Simulation summary

Ca4SeSF4 (Cmmm) by DFT-PBEsol => average electronic part of the relative permittivity 4.184, directionally averaged long-wavelength refractive index 2.046